Computed values

With AM05, we obtain for YGaCu2Te4 (space group P2/m) (remark: doubtful: it includes the strain energy of another functional's geometry) a formation enthalpy of -0.42 eV per atom.
With r2SCAN, we obtain for SnHg2ZnTe4 (space group P3m1) a formation enthalpy of -0.20 eV per atom.
Calculations on BaAuSi (space group P6₃/mmc) with HSE06 yield a formation enthalpy of -0.57 eV per atom.
With HSE06, we obtain for WTi3N4 (space group Cmm2) a formation enthalpy of -1.32 eV per atom.
With MACE-MPA-0 (machine-learned potential), we obtain for Al₄NP₂As (space group Cm) a formation enthalpy of -0.65 eV per atom.
Calculations on Sr₃In₂O₆ (space group I4/mmm) with SevenNet-0 (machine-learned potential) yield a formation enthalpy of -2.21 eV per atom.
With HSE06, we obtain for NaLi₂Se₈S (space group Imm2) a formation enthalpy of -0.37 eV per atom.
Calculations on LiCu2SbS4 (space group I-4) with HSE06 yield a formation enthalpy of -0.52 eV per atom.
With mBEEF, we obtain for MoCo5 (space group P-62m) (remark: doubtful) a formation enthalpy of 0.12 eV per atom.
With r2SCAN, we obtain for Al2In3Ga3N8 (space group P3m1) a formation enthalpy of -0.59 eV per atom.
Calculations on Ca₂BiSb₂ (space group Immm) with r2SCAN+SOC yield a formation enthalpy of -0.82 eV per atom.
With r2SCAN, we obtain for ordered Sr₀.₅Ca₀.₅InSn₄ (space group C2/m) a formation enthalpy of -0.24 eV per atom.
Calculations on Nb₂Ti₃Ir (space group R3̄m) with revTPSS (remark: doubtful: it includes the strain energy of another functional's geometry) yield a formation enthalpy of -0.32 eV per atom.
With PBEsol, we obtain for Pt5Al (space group P-62m) a formation enthalpy of -0.39 eV per atom.
With PBEsol, we obtain for AlHCl (space group I4/mmm) a formation enthalpy of -0.21 eV per atom.
With PBEsol+D3(BJ), we obtain for ordered CdS₀.₆Te₀.₄ (space group C2) (remark: doubtful: it includes the strain energy of another functional's geometry) a formation enthalpy of -0.48 eV per atom.
Calculations on YCoNiB₂ (space group I4̄m2) with RPA@r2SCAN yield a formation enthalpy of -0.47 eV per atom.
With r2SCAN+rVV10, we obtain for TaAlCo₄ (space group F4̄3m) a formation enthalpy of -0.09 eV per atom.
Calculations on Rb₃As (space group Fm3̄m) with PET-OMAD-S (machine-learned potential) yield a formation enthalpy of -0.23 eV per atom.
With r2SCAN, we obtain for Y₂CdCu (space group P4/mmm) a formation enthalpy of -0.27 eV per atom.
With WC, we obtain for BaPdAgCd (space group R3m) a formation enthalpy of -0.40 eV per atom.
Calculations on NaScIn2Cl6 (space group R3) with r2SCAN yield a formation enthalpy of -1.80 eV per atom.
With PBEsol, we obtain for InAl2As2Sb (space group Pm) a formation enthalpy of -0.23 eV per atom.
With r2SCAN, we obtain for Pt₃Au (space group P4/mmm) a formation enthalpy of 0.05 eV per atom.
With WC, we obtain for Ta₂VCo₂Ru (space group C2/m) a formation enthalpy of -0.29 eV per atom.
With PBEsol, we obtain for BaSr2Pb3Se5S (space group P1) a formation enthalpy of -1.29 eV per atom.
With r2SCAN, we obtain for IrNiSi2 (space group Pmn21) a formation enthalpy of -0.64 eV per atom.
Calculations on Cs₂SrCdCl₆ (space group Fm3̄m) with HSE06 yield a formation enthalpy of -2.02 eV per atom.
With SevenNet-l3i5 (machine-learned potential), we obtain for CsKRbBiF₆ (space group R3) a formation enthalpy of -2.73 eV per atom.
Calculations on Cu3Au2Sn (space group C2/m) with PBEsol yield a formation enthalpy of -0.03 eV per atom.
Calculations on Cu2SnSTeSe (space group P21) with PET-MAD-S 1.6 (machine-learned potential) yield a formation enthalpy of -0.29 eV per atom.
With PBEsol, we obtain for TiNbGe (space group Pmm2) a formation enthalpy of -0.58 eV per atom.